DFT results

- NiPd3Ti2Ge3 [Amm2, #38]: SevenNet-l3i5 (machine-learned potential) minimum optical phonon frequency ω_min at the Γ point (imaginary modes negative) 44.35 cm^-1
- C8H5ClN4 [P-1, #2], under 3 GPa: r2SCAN+D3(BJ) (remark: without LO-TO splitting) top zone-centre optical mode 3242 cm^-1
- SnSeTe, sheet, +3% biaxial strain in its plane: HSE06 hybrid DFT E_vac − E_VBM 6.11 eV
- SnTiCa2PN3 [Pm, #6], (001) biaxial strain, ε = -1.2%: BLYP D(E) averaged from about 0.2 eV below to about 0.2 eV above E_F 0.056 states/eV per atom
- cubic cesium lead bromide [Pm-3m, #221], -0.5% uniaxial deformation along [110]: DFT-LDA calculated VBM–CBM gap 1.13 eV
- RhAgK2Cl6 [Fm-3m, #225]: OFR2 effective mass of electrons 0.44 m_e
- MnUBa2O6 [Fm-3m, #225]: MACE-MPA-0 (machine-learned potential) Voigt–Reuss–Hill shear modulus 41.73 GPa, polycrystalline Young's modulus (Hill) 111.6 GPa, Poisson's ratio from the Hill-averaged bulk and shear moduli 0.338, polycrystalline P-wave velocity 4.933 km s⁻¹, speed of sound (shear waves, polycrystal) 2.443 km s⁻¹, elastic-constant Debye temperature T_D 325.6 K
- Zn3Hg2Se3Te2 [Cm, #8]: PET-OMAD-S+D3(BJ) (machine-learned potential) (remark: without LO-TO splitting) top zone-centre optical mode 225 cm^-1
- ordered SrS0.25Se0.75 [P4/mmm, #123]: SevenNet-0 (machine-learned potential) minimum optical phonon frequency ω_min at the Γ point (imaginary modes negative) 45.59 cm^-1
- ordered In0.25Al0.75Sb [Fmmm, #69]: WC D(E) averaged from about 0.2 eV below to about 0.2 eV above E_F 0.558 states/eV per atom
- PbRhIrSc3 [I4/mmm, #139], I4/mmm-ordered, unlike-pair fraction 80%: r2SCAN meta-GGA volume per atom 19.4 Å3/atom
- SnNBr [R-3m, #166]: rev-vdW-DF2 (remark: doubtful: the cell is unstable against strain in DFT) elastic constant C11 92.31 GPa, elastic constant C12 91.93 GPa, elastic constant C13 16.13 GPa, elastic constant C33 49.00 GPa, elastic constant C44 5.22 GPa